First-principles data

Crystal & Space group & Case & Method & Remark & Result & experiment \\
\hline
GaAlN2 & - & (11-20) film, about 8 Å thick, with In for the outermost Ga & RPBE & - & E$_{vac}$ − E$_{CBM}$ 3.6 eV & - \\
(100) CeCoFeGe$_2$ surface & I$\bar{4}$m2 & 6.0 Å thick film & DFT (PBEsol) & doubtful & nearest-neighbor distance averaged over all atoms 2.350 Å; slab thickness between the outermost nuclei 4.585 Å; minimum atomic pair distance r$_{min}$ 2.200 Å & - \\
ordered GaP$_{0.8}$Sb$_{0.1}$As$_{0.1}$ & Pm & - & DFT (PBE) & - & excess enthalpy over a mechanical mixture of R3m Ga$_5$P$_4$As and R3m Ga$_5$P$_4$Sb 1.415 meV/atom & - \\
IrO$_4$Ti & Cmmm & neutral $\mathrm{V_{O}}$ (next to 2 Ir and 1 Ti), 24-site supercell, all Δμ = 0 relative to the elemental phases & SevenNet-0 (machine-learned potential) & - & E$_{form}$ 2.7 eV & - \\
In3Ga5Se8 & Cm & sheet, 1 layer & PBE0@PBE & - & calculated energy band gap 3.2 eV & - \\
Ge$_2$Pt$_6$Si & P$\bar{6}$ & - & PET-OMat-S (machine-learned potential) & - & formation enthalpy -0.4 eV atom⁻¹ & - \\
TaNbO5 & P2/m & As substituting for O (site 5 of 6), 5% As & DFT (PBE) & doubtful & calculated largest energy gap near the Fermi level 0.560 eV & - \\
IrPd & P4/mmm & - & MACE-MPA-0 (machine-learned potential) & - & C44 143.6 GPa; ν$_H$ 0.315; polycrystalline longitudinal sound velocity 4.915 km/s; polycrystalline transverse sound velocity 2.554 km/s; Debye temperature from elastic wave velocities 347.4 K & - \\
As$_2$CuY & P4/nmm & - & DFT-LDA & - & density of states within about 0.2 eV of the Fermi energy 0.249 states/eV per atom & - \\
Rb2KAsCl5F & I4mm & - & r2SCAN meta-GGA & doubtful: the cell and its end members may not have kept one structure & excess enthalpy over a mechanical mixture of Fm$\bar{3}$m Rb$_2$KAsF$_6$ and Fm$\bar{3}$m Rb$_2$KAsCl$_6$ -6.098 meV/atom & - \\
Al$_3$CoNiPt & C2/m & $\mathrm{Au_{Pt}}$, on 1 of 4 sublattice sites & DFT (PBE) & - & length of lattice vector a 8.248 Å; b 6.176 Å; c 6.511 Å; average of the 14 shortest interatomic distances from the doping site 2.781 Å; ΔV$_{atom}$/V$_{atom}$ 1.022 % & - \\
zinc silicon nitride & R3m & $\mathrm{Se_{N}}$ (next to 1 Si), -1.2% biaxial strain in the (0001) plane (indexed on the ordered cell), 1 in 14 & DFT (PBEsol) & - & length of lattice vector a 3.022 Å; c 16.00 Å; average distance from the dopant site to its nearest neighbor 2.224 Å; ΔV$_{atom}$/V$_{atom}$ 2.736 % & - \\
(100) CoNiSi$_6$Ti surface & I4mm & 5.4 Å thick film & DFT-LDA & - & nearest-neighbor distance averaged over all atoms 2.306 Å; slab thickness between the outermost nuclei 4.114 Å; minimum atomic pair distance r$_{min}$ 2.219 Å & - \\
Al$_2$GaP$_3$ & Cmc2$_1$ & - & WC & doubtful: it includes the strain energy of another functional's geometry & excess enthalpy over a mechanical mixture of P63mc GaP and P63mc AlP 2.261 meV/atom & - \\
As$_2$BiGa$_3$ & Cm & - & DFT (PBE) & - & bulk modulus B 50 GPa & - \\
(11$\bar{2}$0) ordered Ga$_{0.5}$Al$_{0.5}$As$_{0.5}$Sb$_{0.5}$ surface & P3m1 & 8.4 Å thick film & HSE06@PBE & - & calculated minimum direct energy gap 2.019 eV & - \\
(11$\bar{2}$0) MoN$_2$V surface & P$\bar{6}$m2 & 4.2 Å thick film & PET-OMAD-S (machine-learned potential) & - & E$_{surf}$ 2.2 J/m² & - \\
(100) Ni$_2$ScSi$_2$ surface & I4/mmm & 3.8 Å thick film & DFT (PBE) & - & density of states within about 0.2 eV of the Fermi energy 0.699 states/eV per atom & - \\
PbCa2F6 & P-3m1 & - & DFT (PBEsol) & - & formation enthalpy -3.4 eV atom⁻¹ & - \\
(0001) beta-trisilicon tetranitride surface & P6$_3$/m & 4.4 Å thick film & HSE06 hybrid DFT & - & E$_{vac}$ − E$_{VBM}$ 6.6 eV & - \\
ordered Hf$_{0.25}$Zr$_{0.25}$Ti$_{0.5}$O$_2$ & C222 & - & DFT (PBEsol) & - & highest zone-center phonon frequency of the computed cell 843.2 cm-1 & - \\
β-tritin tetranitride & - & - & HSE06 hybrid DFT & - & calculated minimum direct energy gap 1.188 eV & Sn3N4 (γ, spinel, Fd-3m): band gap 1.6 eV (direct, approximate) \\
ordered K$_{0.2}$Na$_{0.8}$Cl & Immm & neutral $\mathrm{H_{i}}$, 30-site supercell, all Δμ = 0 relative to the elemental phases & SevenNet-0 (machine-learned potential) & - & E$_{form}$ 2.2 eV & - \\
sanmartinite (zinc tungsten oxide) & - & neutral $\mathrm{F_{i}}$, simulation box of 24 atoms & HSE06@PBE & doubtful & calculated largest energy gap near the Fermi level 2.842 eV & - \\
BiC$_2$V & P6$_3$mc & ultrathin sheet, thickness of 3 layers & PET-OMat-S+D3(BJ) (machine-learned potential) & - & energy of cleavage 0.7 J/m² & - \\
AlBAs2 & - & (11-20) film, about 9 Å thick ({110} on the underlying cubic axes), with P for the outermost As & DFT (PBEsol) & - & E$_{vac}$ − E$_{CBM}$ 4.7 eV & - \\
SrH2 & Fm-3m & - & DFT-LDA & - & calculated largest energy gap near the Fermi level 0.226 eV; calculated E$_{gap}$ (HOMO-LUMO) 0.226 eV & - \\
Ni$_5$Pd & C2/m & - & MEAM (force field) & - & bulk modulus B 187 GPa & - \\
(010) GeO$_4$Ti surface & Cmmm & 9.6 Å thick film & DFT (PBEsol) & - & E$_{vac}$ − E$_{VBM}$ 7.5 eV & - \\
ordered Hf$_{0.5}$Zr$_{0.5}$Se$_{1.5}$Te$_{0.5}$ & Pm & ultrathin sheet, 1 monolayer & DFT-LDA & - & formation enthalpy -1.2 eV atom⁻¹ & - \\
(11$\bar{2}$0) C$_2$GaTa surface & R3m & 8.6 Å thick film & PBE0@PBE & - & calculated energy band gap 2.0 eV & - \\
ordered Sr$_{0.5}$Ca$_{0.5}$ZrAl$_4$ & Cm & neutral $\mathrm{Al_{i}}$, 36-site supercell, all Δμ = 0 relative to the elemental phases & r2SCAN+SOC & doubtful: it includes the strain energy of another functional's geometry & E$_{form}$ 3.5 eV & - \\